{"formula": "3C-SiC", "sg": "No. 216", "case": "point defect Re_C, charge state +1, 2 unpaired electrons, off-center Re, free-carrier scattering neglected", "xc": "r²SCAN + T-matrix and Boltzmann transport", "remark": "this method missed its lab check on dopants that give free carriers; the defect's scattering is probably a little low; leaves out scattering by the defect's spin or reorientation", "threshold defect concentration (lowering the lattice thermal conductivity at 300 K by 10%) [cm⁻³]": 1.2e+18, "threshold defect concentration (lowering the lattice thermal conductivity at 300 K by 50%) [cm⁻³]": 2.5e+19}